{"compound": "MgScHf", "space_group": "P4/nmm", "method": "r2SCAN+rVV10", "atomic volume [Å3/atom]": 22.7}
{"compound": "AlGa2NAs2", "space_group": "Imm2", "method": "PET-MAD-S 1.6 (machine-learned potential)", "atomic volume [Å3/atom]": 18.1}